SevenNet-0 (machine-learned potential) predicts that Gd3Se2F4 [I4/mmm] has a shear modulus (VRH average) of 33.51 GPa, an E_Hill of 84.78 GPa, an elastic stiffness coefficient c11 of 114.5 GPa, an elastic stiffness coefficient c12 of 46.62 GPa, an elastic stiffness coefficient c13 of 34.74 GPa and an elastic stiffness coefficient c33 of 87.40 GPa. SevenNet-0 (machine-learned potential) gives Sn2Ge4SeTe5 [C2/m] a shear modulus (VRH average) of 25.60 GPa, an E_Hill of 62.19 GPa, a ν_H of 0.215, an aggregate compressional wave velocity V_P of 3.409 km s⁻¹, a polycrystalline transverse sound velocity of 2.054 km s⁻¹ and a θ_D^el of 221.7 K.